Calculated properties

Calculations on cupric selenate in C2/c, #15 with r²SCAN+U yield a shortest Se–O distance of 1.65 Å and a shortest Cu–O distance of 1.94 Å.

With r²SCAN+rVV10, we obtain for Sr₂GaSbP in P2₁/m, #11 a ρλ figure of merit along the worst transport axis of 355 ×10⁻¹⁶ Ω m².

Calculations on V₆FePt in Pm-3, #200 with DFT (r2SCAN) yield a formation enthalpy of -0.30 eV/atom.

Calculations on TlCu2TcCl8 in P-1 with r²SCAN+U+rVV10 yield an average Bader volume of Tl of 31.5 Å^3, an average Bader volume of Cu of 13.2 Å^3, an average Bader volume of Tc of 12.4 Å^3 and an average Bader volume of Cl of 27.4 Å^3.

Calculations on NaCr₅Se₈ in C2/m, #12 with DFT (r2SCAN) yield a hydrostatic pressure coefficient of the energy gap of -34.6 meV/GPa, a calculated change in band gap per unit volumetric strain of 1.70 eV, a calculated slope of the minimum direct gap vs. ln(V/V0) of 1.54 eV, a relative change in magnetic moment per unit volumetric strain, (dM/M)/(dV/V) of 0.37 and a bulk modulus under hydrostatic loading of 49.1 GPa.

Calculations on RbPa₂Br₁₁ in I4/mcm, #140 with r²SCAN+rVV10 yield an avg. Bader charge (Rb) of 0.88 e, an avg. Bader charge (Pa) of 2.43 e and an avg. Bader charge (Br) of -0.52 e.

With DFT (r2SCAN), we obtain for Pd₈Pt₂Te in C2/m, #12 a N(EF) of 1.05 per eV per atom.

With DFT (r2SCAN), we obtain for ScCmGe₂O₇ in C2, #5 an electron DOS effective mass of 0.27 mₑ, a Nc at 300 K of 3.5e+18 cm^-3, a spacing of the two lowest conduction bands in the spin channel of the CBM of 1.20 eV, an absolute energy difference between the majority- and minority-spin conduction band edges of 0.14 eV, an effective mass of holes of 5.8 mₑ and a density-of-states mass md* for holes of 6.3 mₑ.

With r²SCAN+rVV10 shifted to the HSE06 gap, we obtain for Tl2HCl3 in P-1 a refractive index in the long-wavelength limit of 1.95, a high-frequency dielectric constant of 3.81, a n at 589 nm of 2.01, a long-wavelength refractive-index anisotropy of 0.102, a birefringence (λ = 589 nm) of 0.110 and a reciprocal dispersive power of 22.

With DFT (r2SCAN), we obtain for Pd₂Ge in Pnma, #62 a N(EF) of 0.19 per eV per atom.

With r²SCAN+U, we obtain for Na₂CaNpO₄ in P2/m, #10 a μ_0M_s of 0.31 T.

With r²SCAN+rVV10 shifted to the HSE06 gap, we obtain for RbDyCdBr₆ in P-31c, #163 (remark: 4f levels left out) an absorption threshold for vertical transitions at α = 1 μm⁻¹ of 4.72 eV, a calculated optical absorption onset relative to Eg of 0.05 eV, an absorption threshold for vertical transitions at α = 10 μm⁻¹ of 5.07 eV, an absorption coefficient at 589 nm from direct transitions of 0.00 per μm and a theoretical maximum power conversion efficiency of a 0.5 μm thick solar cell from direct absorption of 0.0 %.

Calculations on CoTe2O5 in Pbcn with r²SCAN+U yield an electron DOS effective mass of 1.3 mₑ, a Nc at 300 K of 3.5e+19 cm^-3, a spacing of the two lowest conduction bands in the spin channel of the CBM of 0.29 eV, an effective mass of holes of 0.72 mₑ, a density-of-states mass md* for holes of 0.79 mₑ and a Nv at 300 K of 1.8e+19 cm^-3.

With r²SCAN shifted to the HSE06 gap + SOC, we obtain for calcium astatide in P-3m1, #164 an absorption threshold for vertical transitions at α = 1 μm⁻¹ of 3.03 eV, a calculated optical absorption onset relative to Eg of 0.11 eV, an absorption threshold for vertical transitions at α = 10 μm⁻¹ of 3.70 eV, an absorption coefficient at 589 nm from direct transitions of 0.00 per μm and a theoretical maximum power conversion efficiency of a 0.5 μm thick solar cell from direct absorption of 4.3 %.

With r²SCAN+rVV10, we obtain for C10H18N8O14U in P-1 an energy above the convex hull of 487 meV/atom, an E_coh of 4.46 eV/atom, a ρ of 2.32 g/cm³ and a formation enthalpy with spin-orbit coupling of -0.474 eV/atom.

Calculations on β-KBiP₂Se₆ with r²SCAN+rVV10 yield a Pugh's ratio B/G of 1.88, a P-wave velocity VP of 2.75 km/s, a transverse speed of sound of 1.53 km/s, an average sound velocity of 1.71 km/s, a θ_Debye of 170 K and a glass limit of κ_lat of 0.36 W m-1 K-1.